DFT results

When Th6PtC4 (space group C2/m) is calculated with r²SCAN+rVV10, the mass per unit volume is 11.38 g cm⁻³, the energy relative to competing phases is 127 meV per atom, the cohesive energy is 7.27 eV atom⁻¹ and the N(E_F) is 0.52 per eV per atom.
We ran DFT (r2SCAN) on Sc₅TeSe₅ (space group C2/m) and found that its mass per unit volume is 4.92 g cm⁻³, its energy relative to competing phases is 70 meV per atom, its cohesive energy is 4.97 eV atom⁻¹ and its N(E_F) is 0.46 per eV per atom.
We ran rev-vdW-DF2 on AlS (space group P6₃/mmc) and found that its mass per unit volume is 2.24 g cm⁻³ and its energy relative to competing phases is 21 meV per atom.
When BaMg₂Si₂O₇ (space group C2/c) is calculated with DFT (r2SCAN), the mass per unit volume is 3.72 g cm⁻³, the energy relative to competing phases is 3 meV per atom and the cohesive energy is 6.04 eV atom⁻¹.
We ran DFT (r2SCAN) on Zr₃RhN (space group Cmcm) and found that its mass per unit volume is 7.70 g cm⁻³, its energy relative to competing phases is -6 meV per atom, its cohesive energy is 6.66 eV atom⁻¹ and its N(E_F) is 0.52 per eV per atom.
Measurements on K2FeO4 (Pnma) find a density of 2.829 g/cm³. When K₂FeO₄ (space group Pnma) is calculated with r²SCAN+U, the mass per unit volume is 2.89 g cm⁻³ and the energy relative to competing phases is 73 meV per atom.
When BeTe (F-43m) is measured, the density is 5.09 g/cm³ (zincblende, calculated density) and the cohesive energy is 661 kJ/mol (heats of formation). When BeTe (space group F4̄3m) is calculated with DFT (r2SCAN), the mass per unit volume is 5.01 g cm⁻³, the energy relative to competing phases is -465 meV per atom and the cohesive energy is 3.50 eV atom⁻¹.
When La₂Te (space group I4/mmm) is calculated with DFT (r2SCAN), the mass per unit volume is 6.95 g cm⁻³, the energy relative to competing phases is 10 meV per atom, the cohesive energy is 4.59 eV atom⁻¹ and the N(E_F) is 0.90 per eV per atom.
We ran DFT (r2SCAN) on Mg2SnGeAs4 (space group I-4) and found that its mass per unit volume is 4.29 g cm⁻³, its energy relative to competing phases is 7 meV per atom and its cohesive energy is 3.13 eV atom⁻¹.
We ran DFT (r2SCAN) on IrHgIn₃ (space group Pm3̄m) and found that its mass per unit volume is 8.87 g cm⁻³, its energy relative to competing phases is -1 meV per atom, its cohesive energy is 3.17 eV atom⁻¹ and its N(E_F) is 0.24 per eV per atom.
When Co20Al3B6 (space group Fm-3m) is calculated with DFT (r2SCAN), the mass per unit volume is 7.83 g cm⁻³, the energy relative to competing phases is 34 meV per atom, the cohesive energy is 5.11 eV atom⁻¹ and the N(E_F) is 0.86 per eV per atom.
We ran r²SCAN+rVV10 on Li₃MgGe (space group Cmcm) and found that its mass per unit volume is 2.34 g cm⁻³, its energy relative to competing phases is 31 meV per atom, its cohesive energy is 2.46 eV atom⁻¹ and its N(E_F) is 0.19 per eV per atom.
When NdPtIn (space group P6̄2m) is calculated with DFT (r2SCAN), the mass per unit volume is 10.91 g cm⁻³, the energy relative to competing phases is -68 meV per atom and the N(E_F) is 0.78 per eV per atom.
When HgCdSn2Sb4 (space group I-4) is calculated with r²SCAN+rVV10, the mass per unit volume is 6.27 g cm⁻³, the energy relative to competing phases is 23 meV per atom, the cohesive energy is 2.53 eV atom⁻¹ and the N(E_F) is 0.004 per eV per atom.
When GdHI2 (space group P63/mmc) is calculated with r²SCAN+rVV10, the mass per unit volume is 6.30 g cm⁻³, the energy relative to competing phases is -88 meV per atom and the cohesive energy is 3.75 eV atom⁻¹.
When YNiGe (space group Pnma) is calculated with DFT (r2SCAN), the mass per unit volume is 6.91 g cm⁻³, the energy relative to competing phases is -35 meV per atom, the cohesive energy is 5.05 eV atom⁻¹ and the N(E_F) is 0.54 per eV per atom.
We ran DFT (r2SCAN) on Sr₂Pd₃In (space group R3̄m) and found that its mass per unit volume is 7.66 g cm⁻³, its energy relative to competing phases is 20 meV per atom and its N(E_F) is 0.44 per eV per atom.
When Tl₁₂As (space group Im3̄) is calculated with DFT (r2SCAN), the mass per unit volume is 10.70 g cm⁻³, the energy relative to competing phases is 37 meV per atom, the cohesive energy is 2.12 eV atom⁻¹ and the N(E_F) is 0.49 per eV per atom.
When ordered Mg₀.₇₅Zn₀.₂₅Se (space group P4̄3m) is calculated with r²SCAN+rVV10, the mass per unit volume is 3.75 g cm⁻³, the energy relative to competing phases is 31 meV per atom and the cohesive energy is 3.52 eV atom⁻¹.
When Y₈Ge₅Sb (space group I4̄) is calculated with DFT (r2SCAN), the mass per unit volume is 5.62 g cm⁻³, the energy relative to competing phases is 19 meV per atom, the cohesive energy is 4.96 eV atom⁻¹ and the N(E_F) is 0.58 per eV per atom.
We ran DFT (r2SCAN) on NbMnB3 (space group Cmcm) and found that its mass per unit volume is 6.66 g cm⁻³, its energy relative to competing phases is 3 meV per atom, its cohesive energy is 6.27 eV atom⁻¹ and its N(E_F) is 0.27 per eV per atom.
We ran revTPSS on Sc2Mg2Ag (space group I4/mmm) and found that its mass per unit volume is 3.77 g cm⁻³ and its N(E_F) is 0.83 per eV per atom.
We ran rev-vdW-DF2 on HfBi (space group Cmcm) and found that its mass per unit volume is 13.16 g cm⁻³, its energy relative to competing phases is -3 meV per atom and its N(E_F) is 0.52 per eV per atom.
When ordered Sn₀.₇₅Ge₀.₂₅O₂ (space group P3₂21) is calculated with DFT (r2SCAN), the mass per unit volume is 4.88 g cm⁻³, the energy relative to competing phases is 323 meV per atom and the cohesive energy is 4.57 eV atom⁻¹.